formula; space group; case; theory; remark; formation energy per atom [eV/atom]; expt.
PbCdSe2; #156; -; DFT (PBEsol); -; -0.40; -
HoFe2Sn2; I4/mmm; -; r2SCAN meta-GGA; doubtful: it includes the strain energy of another functional's geometry; -0.17; -
Ta2ReMoP4; #25; -; r2SCAN meta-GGA; -; -0.68; -
ZrTaIrZn; #99; -; rev-vdW-DF2; doubtful: it includes the strain energy of another functional's geometry; -0.32; -
TaWCN; #174; -; vdW-DF-cx; doubtful: it includes the strain energy of another functional's geometry; -0.54; -
BaPbZr2O6; #25; -; r2SCAN meta-GGA; doubtful: it includes the strain energy of another functional's geometry; -3.18; -
Ge3HfNb2O9; P4mm; -; r2SCAN meta-GGA; doubtful: it includes the strain energy of another functional's geometry; -2.07; -
KLaPt2Sb2; #25; -; LAK; doubtful: it includes the strain energy of another functional's geometry; -0.94; -
MgFe6Ga6; #191; -; DFT-LDA; doubtful: it includes the strain energy of another functional's geometry; -0.21; -
HfSTe; #187; -; DFT-LDA; doubtful: it includes the strain energy of another functional's geometry; -1.05; -
MoSeTe; #187; P-6m2 chemical order, 7% hetero-pairs; PBE+D3(BJ); -; -0.45; -
TiReFeNi; P4mm; -; MACE-MPA-0 (machine-learned potential); -; -0.05; -
ordered In0.5Ga0.5N; #156; P3m1 chemical order, 38% hetero-pairs; PET-OMat-S (machine-learned potential); -; -0.17; -
ordered Sc0.5In0.5N; #156; -; DFT (PBEsol); -; -0.93; -
FePdB2; Pmc21; -; r2SCAN meta-GGA; doubtful: it includes the strain energy of another functional's geometry; 0.02; -
TiMoGe; #160; -; DFT (PBE); -; 0.05; -
Sc3GaAl2N6; #8; -; DFT (PBEsol); -; -1.46; -
wurtzite InN; P63mc; -; DFT (PBE); -; 0.10; formation enthalpy -19.3 kJ/mol (wurtzite)
half-Heusler TiNiSn; -; -; DFT (PBEsol); -; -0.59; -
TaCr5N6; #8; ferromagnetic; DFT (PBE); -; -0.55; -
PbGa2O4; #9; -; DFT (PBE); -; -1.60; -
HfWSiPd; #47; -; r2SCAN meta-GGA; -; -0.28; -
AlB7P8; #42; -; PBE+D3(BJ); -; 0.15; -
GaAlBAs3; #156; -; DFT (PBE); -; -0.09; -